Computed values

gaseous SnMe3(OCH2CF3) (name: trimethyl(2,2,2-trifluoroethoxo)tin) was studied in B2GP-PLYP-D3(BJ)//ωB97X-D3(BJ) (remark: not checked against measurements), where its vertical IP equals 9.78 eV and its adiabatic ionisation energy equals 8.82 eV.

gaseous BFI2 (name: fluorodiiodoborane) was studied in B2GP-PLYP-D3(BJ)//ωB97X-D3(BJ), where its vertical IP equals 9.58 eV.

gaseous AlCl3(PMe3) (name: trichloro(trimethylphosphine)aluminium) was studied in r2SCAN-D4//ωB97X-D3(BJ) (remark: not checked against measurements), where its vertical IP equals 9.45 eV and its adiabatic ionisation energy equals 8.86 eV.

Within B2GP-PLYP-D3(BJ)//ωB97X-D3(BJ), gaseous AsFCl2 (name: dichlorofluoroarsine) is found to have a vertical IP of 11.19 eV.

Within r2SCAN-D4//ωB97X-D3(BJ), gaseous WCp (name: (cyclopentadienyl)tungsten) (remark: not checked against measurements; a ground state's spin is unsure; a structure keeps a stray imaginary mode) is found to have a vertical IP of 6.24 eV, a vertical EA of 0.75 eV and an adiabatic electron affinity (EA_a) of 0.79 eV.

gaseous SeMe(SMe) (name: (methanethiolato)(methyl)selenium) was studied in CCSD(T)//ωB97X-D3(BJ) (remark: not checked against measurements), where its vertical IP equals 8.67 eV, its adiabatic ionisation energy equals 7.93 eV, its adiabatic electron affinity (EA_a) equals 0.37 eV and its vertical detachment energy of the anion equals 1.54 eV.

gaseous Rh(MeCp)(C2H4)2 (name: bis(ethylene)(methylcyclopentadienyl)rhodium) was studied in PBE0-D3(BJ)//ωB97X-D3(BJ) (remark: not checked against measurements), where its vertical IP equals 7.19 eV and its adiabatic ionisation energy equals 6.69 eV.

Within CCSD(T)//ωB97X-D3(BJ), gaseous SnF2(OH)2 (name: difluorodihydroxotin) (remark: not checked against measurements) is found to have a vertical IP of 12.85 eV, an adiabatic ionisation energy of 11.81 eV, a vertical EA of 0.72 eV, an adiabatic electron affinity (EA_a) of 1.63 eV and a vertical detachment energy of the anion of 3.46 eV.

Within B2GP-PLYP-D3(BJ)//ωB97X-D3(BJ), gaseous Cu(allyl) (name: (allyl)copper) (remark: not checked against measurements) is found to have a vertical IP of 7.87 eV, an adiabatic ionisation energy of 7.38 eV, a vertical EA of 0.52 eV, an adiabatic electron affinity (AEA) for forming the rearranged anion of 0.58 eV and a VDE of the anion after isomerisation of 0.63 eV.

Within PBE0-D3(BJ)//ωB97X-D3(BJ), gaseous c-C4F6 (name: hexafluorocyclobutene) is found to have a vertical IP of 11.45 eV and an adiabatic ionisation energy of 10.87 eV.

gaseous CoBr2 (name: cobalt dibromide) was studied in r2SCAN-D4//ωB97X-D3(BJ) (remark: not checked against measurements), where its vertical IP equals 9.56 eV, its vertical EA equals 2.59 eV, its adiabatic electron affinity (EA_a) equals 2.61 eV and its vertical detachment energy of the anion equals 2.75 eV.

gaseous Ti(NMe2)(OH) (name: (dimethylamido)(hydroxo)titanium) was studied in PBE0-D3(BJ)//ωB97X-D3(BJ) (remark: not checked against measurements), where its vertical IP equals 6.30 eV, its adiabatic ionisation energy equals 6.14 eV, its vertical EA equals 0.19 eV, its adiabatic electron affinity (EA_a) equals 0.28 eV and its vertical detachment energy of the anion equals 0.31 eV.

Within PBE0-D3(BJ)//ωB97X-D3(BJ), gaseous WO2(OH)(OtBu) (name: (tert-butoxo)(hydroxo)dioxotungsten) (remark: not checked against measurements) is found to have a vertical IP of 10.43 eV, an adiabatic ionisation energy of 9.76 eV, an adiabatic electron affinity (EA_a) of 0.90 eV and a vertical detachment energy of the anion of 2.31 eV.

gaseous MoCl5 (name: molybdenum pentachloride) was studied in PBE0-D3(BJ)//ωB97X-D3(BJ) (remark: not checked against measurements), where its vertical IP equals 9.25 eV, its adiabatic ionisation energy equals 9.17 eV, its vertical EA equals 3.75 eV, its adiabatic electron affinity (EA_a) equals 4.10 eV and its vertical detachment energy of the anion equals 4.24 eV.

gaseous InBr3(OMe2) (name: tribromo(dimethyl ether)indium) was studied in ωB97M-V//ωB97X-D3(BJ) (remark: not checked against measurements), where its vertical IP equals 10.23 eV, its adiabatic ionisation energy equals 9.41 eV, its vertical EA equals 0.36 eV, its EA_ad (anion is a loosely bound fragment complex) equals 1.66 eV and its vertical detachment energy (VDE) of the anion as a loosely bound fragment complex equals 3.52 eV.

Within B2GP-PLYP-D3(BJ)//ωB97X-D3(BJ), gaseous Ga(acac)2 (name: bis(acetylacetonato)gallium) (remark: not checked against measurements) is found to have a vertical IP of 4.80 eV, an adiabatic ionisation energy of 4.44 eV, an adiabatic electron affinity (AEA) for forming the rearranged anion of 1.78 eV and a VDE of the anion after isomerisation of 3.67 eV.